{"formula": "tetragonal CaGeMn", "sg": "P4/nmm", "xc": "r²SCAN", "gap slope with pressure [meV/GPa]": -30.1, "computed gap slope with log volume [eV]": 1.70, "computed least direct gap slope with log volume [eV]": 1.65, "log moment slope with log volume": 0.33, "hydrostatic bulk modulus [GPa]": 56.5}
{"formula": "monoclinic F₁₉O₅V₆", "sg": "Cm", "xc": "r2SCAN+U+rVV10", "gap slope with pressure [meV/GPa]": -11.7, "computed gap slope with log volume [eV]": 0.30, "computed least direct gap slope with log volume [eV]": 0.30, "hydrostatic bulk modulus [GPa]": 25.7}
{"formula": "Sr4MnTi3O12", "sg": "Im-3m", "xc": "r2SCAN+U", "gap slope with pressure [meV/GPa]": 38.3, "computed gap slope with log volume [eV]": -7.22, "log moment slope with log volume": 0.48, "hydrostatic bulk modulus [GPa]": 189}
{"formula": "C23H30O9", "sg": "P1", "xc": "r2SCAN+rVV10", "gap slope with pressure [meV/GPa]": -41.0, "computed gap slope with log volume [eV]": 0.41, "computed least direct gap slope with log volume [eV]": 0.40, "hydrostatic bulk modulus [GPa]": 9.9}